First-principles data

Within r2SCAN+rVV10, SiAsSe in C2/m is found to have a calculated bandgap of 1.2 eV.
Within r2SCAN, a (0001)-oriented Ba<sub>3</sub>SrSn<sub>2</sub>O<sub>6</sub> surface in P-3m1 is found to have a surface formation energy of 0.5 J/m^2.
Within r2SCAN, Ag2CdSiTe4 in I-42m is found to have a magnetic moment of 0.0 μ_B/atom.
Ti3SnO8 in P2 was studied in r2SCAN+U, where its ΔH<sub>f</sub> equals -2.9 eV atom⁻¹.